Simulation summary

DFT-r2SCAN gives potassium heptafluoroniobate (K$_{2}$NbF$_{7}$) in P2$_{1}$/c a 46 component of the elastic stiffness tensor in Voigt notation of 0.6 GPa.